Q: What does HSE06 give for the Al_Ga-Li_Ga associate in β-gallium(III) oxide (space group C2/m) (charge +1, spin 3/2, on the Ga site with 4 O at a mean 1.84 Å and the Ga site with 6 O at a mean 2.00 Å, about C1 symmetry, nucleus: O with 2 Ga at 1.90 to 2.01 Å and 1 Li at 1.92 Å, 2.97 Å from the atom with the most spin) (remark: the ground state is unsure)?
A: The p-orbital spin population in the atom's PAW sphere is 0.666 electrons.

Task: estimate the r2SCAN with half a core hole result for an O atom (neighbours Ga at 1.85 Å (which has 5 O), Zn at 1.93 Å (5 O), In at 2.06 Å (6 O)) in amorphous phase of In-Ga-Zn-O with 1:2:1 cation stoichiometry (quenched sample no. 8, free of defects, convolved with a 1 eV broadening function, energies calibrated on the observed peak of ZnO) (remark: such values missed their lab check; a learned potential made the glass).
Answer: oxygen K-edge photoabsorption onset (defined by σ reaching 0.25 Mb) 532.31 eV, centre of gravity of the oxygen K-edge X-ray absorption spectrum over 528–548 eV 538.78 eV, 1st peak energy in O K-XANES (of 2 peaks) 536.5 eV and O K-edge XAS peak position (peak 2 of 2) 545.4 eV

Q: What does PBEsol give for the band of the symmetric C-H stretch of CH3 bonded to C (2 modes per cell) at the reacting site after the step SiH3(NiPr2) → SiH3* + NiPr2* on clean Ru(0001) (A_cell = 1.0 nm²) (remark: such values missed their lab check in r2SCAN+rVV10; the product may have lower forms)?
A: The mean harmonic wavenumber weighted by IR intensity is 2955 cm⁻¹.

Q: What does harmonic transition-state theory on r2SCAN+rVV10//rev-vdW-DF2 give for CO₂* → CO* + O* on Al/Cu-terminated θ-CuAl₂(101) (remark: the same calculation in rev-vdW-DF2 missed its lab check on barriers; the surface itself rearranges)?
A: The decadic logarithm of the forward rate coefficient in s⁻¹ at 200 °C is 5.8, the decadic logarithm of the forward rate coefficient in s⁻¹ at 300 °C is 7.1, the decadic logarithm of the forward rate coefficient in s⁻¹ at 400 °C is 8.1, the log10 of the reverse reaction rate per site in s⁻¹ at unit coverages and 300 °C is -1.2 and the log10 of the reactive sticking coefficient at 300 °C is -2.1.

Task: estimate the HSE06 result for near-interfacial V_O in an amorphous HfO₂/Al₂O₃ bilayer, both layers amorphous (layer: amorphous Al₂O₃, distance from interface 1: 0.9 Å, bonded atoms: 2 Al + 1 Hf) (remark: one site in one model; this method missed its lab check).
Answer: isotropic 27Al hyperfine splitting constant of the atom bearing the most spin density, in the +1 charge state 561.8 MHz

Task: estimate the LAK on r2SCAN geometries result for a Zn atom (bonded to 5 O at 1.97 to 2.14 Å) in amorphous In-Zn oxide (In:Zn = 2:1) (defect-free, quenched sample 3) (remark: such values missed their lab check; a learned potential made the glass).
Answer: ⁶⁷Zn C_Q 10.8 MHz

Q: What does HSE06 give for the F_O-V_O associate in hexagonal lanthana (charge -3, spin 1, on the O site with 6 La at a mean 2.73 Å and the O site with 4 La at a mean 2.39 Å, about C1 symmetry, nucleus: O with 4 La at 2.36 to 2.45 Å, 5.97 Å from the atom with the most spin) (remark: the ground state is unsure)?
A: The ¹⁷O principal hyperfine coupling constant (smallest in magnitude) is -3.43 MHz, the ¹⁷O A-tensor eigenvalue of intermediate magnitude is -3.49 MHz, the oxygen-17 hyperfine interaction tensor eigenvalue farthest from zero is -4.65 MHz and the core spin-polarisation contribution to A_iso(¹⁷O) is 0.21 MHz.

Task: estimate the r2SCAN+rVV10 result for the reaction HF(g) → F(surface) + 1/2 H2(g) on clean Pd(111) surface after uptake of 11.4 F atoms/nm² (A = 0.79 nm² per surface cell) (remark: this method missed its lab check; a rebuilt layer, which a real surface needn't reach; its electronic state is in doubt; r2SCAN+rVV10's magnetism here may be an artefact).
Answer: average reaction energy from zero to this coverage 0.53 eV

Task: estimate the binary-encounter-Bethe (BEB) theory on G0W0 levels//ωB97X-D3(BJ) result for gaseous TeMe(vinyl) (name: methyl(vinyl)tellurium) (remark: not checked against measurements).
Answer: total ionization cross section at an incident electron energy of 8 eV 0.123 Å², total ionization cross section at an incident electron energy of 10 eV 0.874 Å², total ionization cross section at an incident electron energy of 12 eV 1.93 Å², total ionization cross section at an incident electron energy of 15 eV 3.83 Å², total ionization cross section at an incident electron energy of 20 eV 7.07 Å² and total ionization cross section at an incident electron energy of 30 eV 11.3 Å²

Q: What does HSE06 give for Sb_Ga in zinc blende gallium(III) phosphide (charge -1, spin 1/2, about C3v symmetry, nucleus: P with 4 Ga at 2.34 to 2.36 Å, 5.51 Å from the atom with the most spin, mean of 3 alike) (remark: the isotropic part lacks core polarization)?
A: The isotropic hfcc a(³¹P) is 51.0 MHz and the dipolar ³¹P hyperfine coupling T (A∥ = A_iso + 2T) is 2.81 MHz.

Task: estimate the ωB97X-D3(BJ) result for the TS of the protolysis WH₃F₃(g) + H₂(g) → WH₄F₂(g) + HF(g) (singlet PES).
Answer: distance between the H and F atoms of the bond being made 1.09 Å and Mayer's bond order for the nascent hydrogen-fluorine bond 0.54

Task: estimate the r2SCAN + harmonic transition-state theory result for an O vacancy near the interface of HfO2/SiO2 on Si(001) (model 2) (2.6 Å into the amorphous SiO2 from interface 1, the upper (001) face of Si against SiO2, total charge 0, reaction: Si-Si + H2O → Si-OH + H-Si) (remark: one path at one site in one model; may include a change elsewhere in the stack; only H's modes are counted, with one too many at the saddle; no tunnelling; not checked against measurements).
Answer: forward H/D kinetic isotope effect at 125 °C 1.1, forward H/D kinetic isotope effect at 400 °C 1.1, hydrogen/deuterium rate ratio of the back reaction at 125 °C 0.6 and hydrogen/deuterium rate ratio of the back reaction at 400 °C 0.8

Task: estimate the PBEsol ΔSCF on r2SCAN+rVV10 geometries result for a C atom (in C5H8N2; bonded to 3 H and N; one of 2 alike) of reacted 1,3-dimethylimidazol-2-ylidene (turned into C5H8N2O (with O from the slab, with no bond to the surface)) on bare Cu2O(111) (coverage 0.81 per nm²) (remark: not checked against measurements; another termination may be more stable; the surface is metastable, as it has a lower form; includes a rearrangement of the slab; other products may be lower).
Answer: core-level C 1s binding-energy shift (relative to C bonded to 3 H and N in gaseous IMe) -0.08 eV

Q: What does r2SCAN+rVV10 give for the band of the Si-Cl stretch of Cl bonded to Si (one mode per cell) at the reacting site after the step BCl3(g) → BCl2* + Cl* (at the two atoms of one dimer (bare Si and bare Si)) on otherwise H-covered Si(001)-2×1 (2.4 nm² cell) (remark: not checked against measurements; the product may have lower forms)?
A: The per-cell infrared absorption intensity for light polarized normal to the surface is 18 km/mol.

Task: estimate the ωB97M(2) with measured sublimation enthalpies result for the reaction Ni(EtCp)2(g) + 14 NH3(g) → Ni(s) + 14 HCN(g) + 23 H2(g) (remark: the same calculation in ωB97M-V missed its lab check).
Answer: reaction enthalpy ΔH at T = 298 K 25.09 eV

Q: What does HSE06 give for S on Si's site with added H near the interface of SiO2 on Si0.75Ge0.25(001) strained to Si (3.9 Å from interface 1 on the Si₀.₇₅Ge₀.₂₅ side) (remark: one site in one model; not checked against measurements)?
A: The E_bind(H) referenced to H interstitial 8.3 Å deep in Si₀.₇₅Ge₀.₂₅, EF at valence-band maximum of Si₀.₇₅Ge₀.₂₅, positive for binding is 1.62 eV, the dissociation energy to interstitial H 8.3 Å inside the Si₀.₇₅Ge₀.₂₅, Fermi level at the middle of the Si₀.₇₅Ge₀.₂₅ band gap is 2.07 eV and the Eb (positive = bound) vs. H_i at 8.3 Å depth in Si₀.₇₅Ge₀.₂₅, EF = E_CBM of Si₀.₇₅Ge₀.₂₅ is 1.38 eV.

Task: estimate the r2SCAN+rVV10 result for the etch step (*N)(*O)2SiF + HF(g) + NH3(g) → (*O)2SiF2 + *NH + NH3(g) (HF breaking the Si-N back bond, with NH3 as the proton's relay) on amorphous Si₂N₂O surface bearing 1.7 NH₂ groups, 3.4 OH groups and 3.4 NH groups per square nanometer (Si with F at 1.59 Å, O at 1.62 and 1.62 Å and N at 1.70 Å in the initial state, 1.70 Å bond ruptured, 1.18 nm² per cell) (remark: one patch of a glass that a learned potential made; one site of one small amorphous model; the surface is metastable, as it has a lower form).
Answer: highest occupied level of the slab relative to the vacuum level before reaction -6.01 eV and slab conduction band minimum (CBM) including surface states, relative to vacuum, before reaction -1.52 eV

Q: What does DD-PBE0 on HSE06 geometries give for F on O's site next to F on O's site in ZrSiO4 (space group I41/amd) (charge +1, spin 1/2, about C2 symmetry, nucleus: O with 1 Si at 1.61 Å and 2 Zr at 2.14 to 2.20 Å, 2.14 Å from the atom with the most spin, mean of 2 alike) (remark: this charge is never the stable one; the sign means little, as η is near 1)?
A: The ¹⁷O NQCC is -2.86 MHz.

Q: What does RPBE//rev-vdW-DF2 give for the reaction H2O* → OH* + H* on Ir(211) precovered with 1.6 acac per nm² (1.82 nm² cell, acac: acetylacetonate) (remark: the layer has a lower arrangement that the search missed; counts from the reactant's rearranged layer; the top may be too high, as its layer is in a higher form than the reactant's; the search may have missed a lower arrangement of the layer; the clean surface's cell may differ in width)?
A: The ΔETS relative to the clean surface (gas-phase reference for both) is 0.37 eV.

Task: estimate the harmonic transition-state theory on rev-vdW-DF2 result for the reaction Mo(CH2CHCH2)Cp(CO)2* → Mo(CH2CHCH2)Cp(CO)* + CO* on Mo(321) precovered with 10.8 O per nm² (lateral cell area: 1.67 nm²) (remark: this method missed its lab check on clean surfaces' barriers; an adsorbed state may be short-lived; it may split as it lands; the barrier may be far too high, as the path may not begin at the reactant's lowest pose; the saddle has no imaginary mode on a rigid slab; may be too fast, as any rise to the separated fragments isn't counted).
Answer: decadic logarithm of the forward rate coefficient in s⁻¹ at 200 °C -2.9, decadic logarithm of the forward rate coefficient in s⁻¹ at 300 °C -0.7 and decadic logarithm of the forward rate coefficient in s⁻¹ at 400 °C 0.9

Task: estimate the RPBE//rev-vdW-DF2 result for the reaction of TaBr₅(g) with 5/3 NH₃(g) to give TaN(s), 1/3 N₂(g) and 5 HBr(g) (remark: this method missed its lab check, putting depositions too far uphill).
Answer: electronic reaction energy ΔEr 3.09 eV, thermodynamic driving force as ΔG of reaction at 200 °C, each gas at 1 bar 0.97 eV, thermodynamic driving force as ΔG of reaction at 300 °C, each gas at 1 bar 0.64 eV and thermodynamic driving force as ΔG of reaction at 400 °C, each gas at 1 bar 0.32 eV

Q: What does r2SCAN give for Si₃Ge (space group P-4m2) in which Pb replaces 3.12% of the Ge atoms (3.8×10²⁰ cm⁻³) (neutral dopants arranged periodically in an ordered alloy, cell fixed to the undoped r2SCAN cell) (remark: not checked against measurements)?
A: The mean lattice strain Δa/a on cell relaxation is 0.163 %, the fractional change in the c lattice constant if the supercell were relaxed is 0.169 %, the in-plane lattice strain (⊥ c) on relaxing the cell is 0.160 %, the linear lattice strain per unit dopant concentration is 4.33 Å³ and the computed band gap change due to dopant-induced lattice strain alone is 0.010 eV.

Q: What does RPBE//rev-vdW-DF2 give for the reaction H2* → 2 H* on Ni-terminated δ-Ni2Si(100) (axes b < a < c) precovered with 11.5 H per nm² (lateral cell area: 1.05 nm²) (remark: not checked against measurements)?
A: The ΔEr (each adsorbed species calculated separately) is 0.52 eV.

Q: What does PBE0-D3(BJ)/SMD//B3LYP-D4 give for Zr-O cleavage by aqueous HO₂⁻ (O-O bond preserved) in a Zr(OH)₃-OZr(OH)₃ cluster representing ZrO₂ (3 further explicit waters, etchant at 1 mol/L, a second alternative to the lowest path found, a path on which the metal first binds the new group) (remark: this method missed its lab check; the metal has fewer neighbors than in many solids, so may react far more easily than its film; the metal may hold too few waters; ωB97M-V's barriers on metals are below measured ones; forms with a further bridge, which can be much lower, were left out)?
A: The Gibbs free energy barrier at 25 °C (largest rise from the reactants or any preceding minimum) is 32.8 kJ/mol.

Q: What does r2SCAN on r2SCAN+rVV10 geometries give for the reaction Ge-Se + CH3OH → Ge-OCH3 + H-Se of one molecule with one Ge-Se bond in GeSe (amorphous) (at one 2.58 Å bond picked as typical, with the attacked Ge bonded to 2 Se and 1 Ge, and the leaving Se to 3 Ge at angles of 92° and 93° to the bond) (remark: not checked against measurements; a learned potential made the glass; includes a lasting rearrangement of the glass)?
A: The E(pre-reaction complex) − E(empty glass) − E(free molecule) is 0.40 eV.

Q: What does HSE06 give for S on Zn's site in zinc-blende ZnS (space group F-43m) (net spin 0 μB at charge +2 and 1 μB at charge +1) (remark: the spin is unsure)?
A: The mass-weighted displacement ΔQ between charge states +2 and +1 is 5.68 amu^½ Å and the maximum ionic displacement between the +2 and +1 charge states is 0.42 Å.

Task: estimate the HISS + transition-state theory with a kT/h prefactor result for a Ga dangling bond (backed by three N) near the interface of Si3N4 on the polar faces of Al0.25Ga0.75N (0.6 Å into the Al0.25Ga0.75N from interface 1, the metal face, (0001), of Al0.25Ga0.75N against Si3N4, total charge 0, reaction: Ga-H → bare Ga + H on a nearby anion) (remark: one path at one site in one model; a route with other bond changes is lower; not checked against measurements).
Answer: log10 of the zero-point-energy-corrected forward reaction frequency in Hz (s⁻¹) at 125 °C -22.2 and log10 of the zero-point-energy-corrected forward reaction frequency in Hz (s⁻¹) at 400 °C -7.6

Q: What does harmonic transition-state theory on RPBE//rev-vdW-DF2 give for the reaction Al(CH3CH(CH2)CH3)3Cl* → Al(CH3CH(CH2)CH3)3* + Cl* on Al/Cu-terminated η2-CuAl(001) (axes b < c < a) (remark: a pose with a barely broken bond is lower)?
A: The log10 of the reverse reaction rate per site in s⁻¹ at unit coverages and 300 °C is 6.7.

Task: estimate the LAK on r2SCAN geometries result for an O atom (bonded to 3 Ga; 3.06 Å from the defect) at an O vacancy holding one H (charge -1; as H on metal; the missing O was bonded to 1 In and 3 Ga; nearest metals Ga at 1.8 Å, Ga at 2.0 Å, In at 2.5 Å, Ga at 2.5 Å and Ga at 3.1 Å) in amorphous phase of In-Ga-Zn-O with 1:4:1 cation stoichiometry (remark: such values missed their lab check; a learned potential made the glass; metals trap two of the electrons, and in HSE06 such forms are almost never as stable as charge +1).
Answer: ¹⁷O QCC (C_Q) 4.15 MHz

Q: What does r2SCAN give for an O atom (bonded to 4 Zn; 3.08 Å from the defect) at interstitial H (charge -1; as a hydroxyl; nearest metals Zn at 2.3 Å, Zn at 2.5 Å, Zn at 2.7 Å, In at 2.7 Å and In at 2.7 Å) in amorphous InZnO_x (In/Zn = 1/3) (remark: such values missed their lab check; a learned potential made the glass; it may ionize in a larger cell; metals trap two of the electrons, and in HSE06 such forms are almost never as stable as charge +1)?
A: The ¹⁷O QCC (C_Q) is -2.01 MHz and the electric-field-gradient (EFG) asymmetry η is 0.68.

Q: What does PBEsol on HSE06 geometries give for an O vacancy (charge +2; 5.5 Å into the amorphous ZrO2 from the interface; nearest its centre are O at 2.1 Å, O at 2.2 Å and Zr at 2.2 Å) in a stack of amorphous ZrO2 on amorphous Al2O3 (remark: atoms' shifts narrowly missed their lab check; one small model of the interface; includes a wider rearrangement of the stack)?
A: The defect-induced Zr 3d core-level binding-energy shift without final-state effects, for an individual atom 2.4 Å from the defect centre is 0.32 eV, the defect-induced O 1s core-level binding-energy shift without final-state effects, for an individual atom 2.8 Å from the defect centre is -0.07 eV, the defect-induced O 1s core-level binding-energy shift without final-state effects, for an individual atom 3.0 Å from the defect centre is 0.40 eV, the defect-induced O 1s core-level binding-energy shift without final-state effects, for an individual atom 3.3 Å from the defect centre is 0.12 eV, the defect-induced O 1s core-level binding-energy shift without final-state effects, for an individual atom 3.4 Å from the defect centre is 0.13 eV and the defect-induced O 1s core-level binding-energy shift without final-state effects, for an individual atom 3.5 Å from the defect centre is 0.28 eV.

Task: estimate the DD-PBE0 on HSE06 geometries result for the Ca_Al-Zr_Al associate in alpha-aluminum oxide (space group R3̄c) (charge -1, spin 1/2, about C3 symmetry, nucleus: Zr with 6 O at 2.07 to 2.14 Å, part of the defect and with the most spin) (remark: hardly checked against measurements for such a metal; much of the isotropic part may be the PAW potential's error; the isotropic part is numerically unsure by about 3 MHz; the orbital term is left out, and may be large; the isotropic part lacks core polarization).
Answer: isotropic component of the ⁹¹Zr hyperfine tensor 95.7 MHz